First-principles data

Sc2Mg5In (space group Amm2) by r2SCAN => K0 51 GPa
double perovskite Eu2MgIrO6 by r2SCAN => K0 163 GPa
C15H16AgN3O3S (space group P-1) by r²SCAN+rVV10 => K0 15 GPa
Mg6Ga5N (space group R-3c) by r2SCAN => K0 60 GPa
FeRh2Al8 (space group Immm) by r2SCAN => K0 136 GPa
Ba5Cd2Sb4O2 (space group C2/m) by r²SCAN+rVV10 => K0 44 GPa
Ti2Ni3In2 (space group R-3m) by r2SCAN => K0 124 GPa
La2MgNiO6 (space group R-3) by r²SCAN+U => K0 168 GPa